compound & case & theory & remark & nuclear quadrupole coupling constant C_Q of ⁷¹Ga [MHz] & asymmetry parameter η of the electric field gradient tensor \\
\hline
glassy InGaZnO$_4$ & Ga atom (neighbours O at 1.83, 1.83 and 1.88 Å; H at 1.55 Å; nearest metal Zn at 2.90 Å; 1.55 Å from the defect) at an O vacancy holding one H (charge -1; as H on metal; the missing O was bonded to 1 In, 1 Ga and 2 Zn; nearest metals Ga at 2.0 Å, In at 2.1 Å, Zn at 2.3 Å, Zn at 2.4 Å and In at 3.6 Å) & LAK on r²SCAN geometries & such values missed their lab check; a learned potential made the glass; it may ionize in a larger cell; metals trap two of the electrons, and in HSE06 such forms are almost never as stable as charge +1 & -26.7 & 0.08 \\